PtGe2 [P-1] / r²SCAN / states at Fermi level with spin-orbit coupling 0.27 per eV per atom
Nb3WMo4 [P4/mmm] / r²SCAN / states at Fermi level with spin-orbit coupling 0.53 per eV per atom
K2PdPuO6 [I4/mmm] / r²SCAN / states at Fermi level with spin-orbit coupling 0.34 per eV per atom
Y3Pd2Au [P2_1/m] / r²SCAN / states at Fermi level with spin-orbit coupling 0.61 per eV per atom
Ag6Au5Ga [Immm] / r²SCAN / states at Fermi level with spin-orbit coupling 0.28 per eV per atom
Nb2RhPt [P4/mmm] / r²SCAN / states at Fermi level with spin-orbit coupling 0.71 per eV per atom / cohesive energy with spin-orbit coupling 6.39 eV/atom
Ti4C2BiS [P-6m2] / r²SCAN / states at Fermi level with spin-orbit coupling 0.46 per eV per atom
Rb4CuSb2Cl12 [C2/m] / r2SCAN+rVV10 / states at Fermi level with spin-orbit coupling 0.12 per eV per atom